Calculated properties

formula & system & method & remark & formation energy at the energetically preferred site for a hydroxyl beside a pair of trapped electrons, net charge -1 [eV] \\
\hline
H_i in low-density a-InGaZnO$_{4}$ (ρ = 5.53 g/cm³) & simulation cell of 168 atoms, sample ID 6, Fermi level at the conduction band bottom, energies vs. ½H$_{2}$ & HSE06 (relaxed in HSE06) & a learned potential made the glass; not checked against measurements; includes a lasting rearrangement of the glass & -0.27 \\